Computed values

At the ωB97X-D3(BJ) level, the gas-phase protolysis NbH3Cp2 + HCOOH → NbH3(HCOO)Cp + CpH shows a Nb-O bond length in the first product (bond formed by the reaction) of 2.17 Å, a Mayer bond order between the newly bonded Nb and O atoms in the first product of 0.85, a Hirshfeld partial charge on the Nb atom of the first product of 0.56 e, an interatomic distance R(H-C) of the newly created bond in the second product of 1.11 Å and a MBO(H–C) for the new bond in the second product of 0.92.

At the ωB97X-D3(BJ) level, the gas-phase reaction NbI5 + H2O2 → Nb(OOH)I4 + HI shows a Nb-O bond length in the first product (bond formed by the reaction) of 1.95 Å, a Mayer bond order between the newly bonded Nb and O atoms in the first product of 1.35, a Hirshfeld partial charge on the Nb atom of the first product of 0.53 e, an interatomic distance R(H-I) of the newly created bond in the second product of 1.61 Å and a MBO(H–I) for the new bond in the second product of 0.99.